formula	symmetry	functional	formation energy [eV per atom]
LiMnAs	P4/nmm, no. 129	r2SCAN meta-GGA	-0.7
NaGeN	P6_3mc, no. 186	HSE06 hybrid DFT	-0.1
LaCuC2	Amm2, no. 38	r²SCAN+rVV10	-0.1
CaYbSn2	P4/mmm, no. 123	r2SCAN meta-GGA	-0.7
Na2WS4	I-42m, no. 121	r2SCAN meta-GGA	-1.0
RbCd2As2H	I4mm	r2SCAN meta-GGA	-0.3
PtSiO4	Cmcm	GGA-PBE	-1.4
Nb2AlC MAX phase	P63/mmc	r2SCAN meta-GGA	-0.6
ZrSi2-type hafnium disilicide	-	r²SCAN+rVV10	-0.6
LiTiPt2	Fm-3m, no. 225	r2SCAN meta-GGA	-0.9
BaZnO2 (barium zinc oxide)	Cmcm, no. 63	r2SCAN meta-GGA	-2.3
Y2AlTaO7	P2_1, no. 4	r2SCAN meta-GGA	-3.5
BaPtCdIn2	I4mm	r2SCAN meta-GGA	-0.6
SrPtP	P213	r2SCAN meta-GGA	-1.3
TlPd3O4	Fm-3m, no. 225	r²SCAN+rVV10	-0.8
Li6Zn5Si2	R3m, no. 160	r²SCAN+rVV10	-0.2